Calculated properties

Task: estimate the r2SCAN + SOC result for holes in Mg$_2$GaSbN$_4$ (#31).
Answer: maximum PF/τ at 300 K 18 ×10¹⁰ W/(m K² s), maximum PF/τ at 600 K 44 ×10¹⁰ W/(m K² s) and maximum PF/τ at 900 K 58 ×10¹⁰ W/(m K² s)

Task: estimate the HSE06 + SOC result for holes in Zr$_2$O(AsO$_4$)$_2$ (#12).
Answer: maximum PF/τ at 300 K 9.5 ×10¹⁰ W/(m K² s), maximum PF/τ at 600 K 18 ×10¹⁰ W/(m K² s) and maximum PF/τ at 900 K 20 ×10¹⁰ W/(m K² s)

Q: What does r2SCAN+U give for InWO$_4$ (#14)?
A: The energy above the ground-state hull is 38 meV atom⁻¹ and the ρ is 8.29 g/cc.

Task: estimate the HSE06 + SOC result for MgSc$_2$HfN$_4$ (#10).
Answer: Seebeck coefficient at zero doping and 600 K with 1/τ(E) ∝ DOS(E) -553 uV/K and Seebeck coefficient at zero doping and 900 K with 1/τ(E) ∝ DOS(E) -411 uV/K

Task: estimate the HSE06 result for electrons in TlHoS2 (R-3m).
Answer: thermopower at 600 K for a doping level of 1e+18 cm⁻³ -668 uV/K, thermopower at 600 K for a doping level of 1e+19 cm⁻³ -470 uV/K, thermopower at 600 K for a doping level of 1e+20 cm⁻³ -274 uV/K and thermopower at 600 K for a doping level of 1e+21 cm⁻³ -102 uV/K

Q: What does r2SCAN give for MnV2Se2S2 (C2/m) (at 300 K)?
A: The median mean free path (MFP) of heat-conducting phonons is 21 nm, the median phonon group velocity (heat-carrying modes) is 2.8 km s⁻¹ and the median relaxation time of heat-carrying phonons is 7.4 ps.

Q: What does r2SCAN+U give for PtCrSbO$_6$ (#102)?
A: The √⟨u²⟩ per Cartesian component for Pt at 298 K is 0.044 Å, the √⟨u²⟩ per Cartesian component for Cr at 298 K is 0.052 Å, the √⟨u²⟩ per Cartesian component for Sb at 298 K is 0.048 Å and the √⟨u²⟩ per Cartesian component for O at 298 K is 0.073 Å.

Experiment gives InAs (sphalerite, F-43m) a linear thermal expansion coefficient of 4.7 10⁻⁶/K (300 K).
Task: estimate the r2SCAN+rVV10 result for 2H-InAs.
Answer: average linear thermal expansion coefficient at 100 K 2.1 ×10⁻⁶ K⁻¹, average linear thermal expansion coefficient at 200 K 4.4 ×10⁻⁶ K⁻¹, average linear thermal expansion coefficient at 300 K 5.0 ×10⁻⁶ K⁻¹, average linear thermal expansion coefficient at 400 K 5.2 ×10⁻⁶ K⁻¹, average linear thermal expansion coefficient at 500 K 5.3 ×10⁻⁶ K⁻¹ and average linear thermal expansion coefficient at 700 K 5.4 ×10⁻⁶ K⁻¹

Q: What does r2SCAN give for GaPSeS$_3$ (#1)?
A: The volume per atom is 23.9 A^3/atom.

Q: What does r2SCAN give for Sr$_4$BiO$_7$ (#4)?
A: The nearest-neighbour Bi–O distance is 2.07 Å and the nearest-neighbour Sr–O distance is 2.35 Å.

Task: estimate the r2SCAN + SOC result for n-type carriers in cubic inverse perovskite Ca$_3$GeO (remark: The undoped crystal's own electrons and holes change the coefficient by 10 μV/K or more up to 10¹⁹ per cm³ at 600 K and up to 10¹⁹ at 900 K, and the second set's often at heavier doping and lower temperature too. Those values, of which some even have their sign reversed, hang on the gap, and on giving electrons and holes the same relaxation time. r2SCAN usually makes a gap too narrow. HSE06 gives these bands a gap of 0.44 eV).
Answer: maximum PF/τ at 300 K 4.5 ×10¹⁰ W/(m K² s), maximum PF/τ at 600 K 12 ×10¹⁰ W/(m K² s) and maximum PF/τ at 900 K 21 ×10¹⁰ W/(m K² s)

Q: What does r2SCAN + SOC give for holes in Li$_2$CeP$_2$ (#164) (remark: The undoped crystal's own electrons and holes change the coefficient by 10 μV/K or more up to 10¹⁸ per cm³ at 600 K and up to 10¹⁹ at 900 K, and the second set's often at heavier doping and lower temperature too. Those values hang on the gap, and on giving electrons and holes the same relaxation time. r2SCAN usually makes a gap too narrow. HSE06 gives these bands a gap of 1.36 eV)?
A: The thermopower at 600 K for a doping level of 1e+18 cm⁻³ is 775 uV/K, the thermopower at 600 K for a doping level of 1e+19 cm⁻³ is 628 uV/K, the thermopower at 600 K for a doping level of 1e+20 cm⁻³ is 431 uV/K and the thermopower at 600 K for a doping level of 1e+21 cm⁻³ is 238 uV/K.

Q: What does r2SCAN give for Ca4Nb2O9 (P21/c)?
A: The volume per atom is 12.8 A^3/atom.

Task: estimate the r2SCAN result for Sr$_4$V$_2$O$_9$ (#165) (remark: has imaginary modes).
Answer: ion-clamped dielectric constant 4.28, index of refraction 2.07, Δn 0.028, normal-incidence reflectivity from ε$_∞$ 0.121, electronic polarizability α$_e$ 26.5 Å³ per formula unit and highest polar LO phonon frequency 743 cm-1

Task: estimate the r2SCAN result for Dy$_3$NiAlS$_7$ (#173).
Answer: √⟨u²⟩ per Cartesian component for Dy at 0 K 0.036 Å, √⟨u²⟩ per Cartesian component for Ni at 0 K 0.046 Å, √⟨u²⟩ per Cartesian component for Al at 0 K 0.050 Å and √⟨u²⟩ per Cartesian component for S at 0 K 0.050 Å

Task: estimate the r2SCAN result for CoSbS$_3$ (#62) (remark: without LO-TO splitting).
Answer: ω$_{max}$(Γ) 378 cm-1

Task: estimate the r2SCAN result for Y$_3$Ta$_2$N$_6$ (#139).
Answer: pressure coefficient dω/dp of the highest optical phonon 3.9 cm-1/GPa, −∂ln ν/∂ln V for the topmost phonon mode 0.89, lowest mode Grüneisen constant from 50 cm-1 upwards 0.18 and bulk modulus of elasticity 189 GPa

Q: What does PBEsol give for Al2Pd5U (I4/mmm, #139)?
A: The EPC constant λ for minority-spin electrons is 0.14 and the λ$_{tr}$ (minority spin) is 0.15.

Q: What does r2SCAN give for ordered Mg$_{0.5}$Zn$_{0.5}$Se$_{0.5}$S$_{0.5}$ (#160) (remark: signs depend on the cell's orientation)?
A: The piezoelectric strain coefficient d$_{15}$ is 3.5 pC/N, the piezoelectric strain coefficient d$_{22}$ is 1.7 pC/N, the piezoelectric strain coefficient d$_{31}$ is 1.5 pC/N and the piezoelectric strain coefficient d$_{33}$ is -3.1 pC/N.

Task: estimate the HSE06 + SOC result for n-type carriers in Sr$_3$SeO$_6$ (#14).
Answer: thermopower at 900 K for a doping level of 1e+18 cm⁻³ -695 uV/K, thermopower at 900 K for a doping level of 1e+19 cm⁻³ -497 uV/K, thermopower at 900 K for a doping level of 1e+20 cm⁻³ -304 uV/K and thermopower at 900 K for a doping level of 1e+21 cm⁻³ -135 uV/K

Task: estimate the r2SCAN + SOC result for n-type carriers in ordered In$_{0.5}$Ga$_{0.5}$S (#140) (remark: The undoped crystal's own electrons and holes change the coefficient by 10 μV/K or more up to 10¹⁹ per cm³ at 300 K, up to 10²⁰ at 600 K and up to 10²⁰ at 900 K, and the second set's often at heavier doping and lower temperature too. Those values hang on the overlap, and on giving electrons and holes the same relaxation time. r2SCAN can close a real gap. HSE06 gives these bands no gap).
Answer: thermopower at 900 K for a doping level of 1e+18 cm⁻³ -3 uV/K, thermopower at 900 K for a doping level of 1e+19 cm⁻³ -9 uV/K and thermopower at 900 K for a doping level of 1e+20 cm⁻³ -55 uV/K

Q: What does r2SCAN + SOC give for n-type carriers in chalcopyrite MgGeAs$_2$?
A: The thermopower at 600 K for a doping level of 1e+18 cm⁻³ is -398 uV/K, the thermopower at 600 K for a doping level of 1e+19 cm⁻³ is -249 uV/K, the thermopower at 600 K for a doping level of 1e+20 cm⁻³ is -196 uV/K and the thermopower at 600 K for a doping level of 1e+21 cm⁻³ is -106 uV/K.

Q: What does r2SCAN + SOC give for electrons in GeAsSe (Pnna)?
A: The thermopower at 600 K for a doping level of 1e+18 cm⁻³ is -648 uV/K, the thermopower at 600 K for a doping level of 1e+19 cm⁻³ is -450 uV/K, the thermopower at 600 K for a doping level of 1e+20 cm⁻³ is -260 uV/K and the thermopower at 600 K for a doping level of 1e+21 cm⁻³ is -95 uV/K.

Task: estimate the r2SCAN+rVV10 result for Ba4In2Se2S5 (P4/mbm).
Answer: average second-order on-site IFC of Ba atoms 69 N/m, average second-order on-site IFC of In atoms 163 N/m, average second-order on-site IFC of Se atoms 89 N/m and average second-order on-site IFC of S atoms 94 N/m